First-principles data

outward diffusion of F at the Si-terminated hexagonal MoSi2(10-11) surface, least strongly bound atom of the F adlayer (5.6 nm⁻², 4 per cell), from its lowest-energy site within 2.15 Å below the surface to its lowest-energy adsorption site, other adatoms remaining on the surface / RPBE on rescaled rev-vdW-DF2 geometries (remark: not checked against measurements; metastable, as a structure with a displaced host atom lies lower; the saddle leads to a state with another adatom moved; not the effective barrier, as the route passes a lower minimum that would trap the atom) / energy of the saddle point relative to the starting site (without zero-point energy): 0.18 eV